r2SCAN gives HfPd in Cmcm a L* (CIELAB colour) of 78, a colour parameter a* of -1, a CIELAB b* (+ yellow, − blue) of 8 and a colour coordinate C* (CIELAB) of 8. r2SCAN predicts that AgAuNb2S4 in P-3m1 has a L* (CIELAB colour) of 67, a colour parameter a* of 4, a CIELAB b* (+ yellow, − blue) of 8 and a colour coordinate C* (CIELAB) of 9.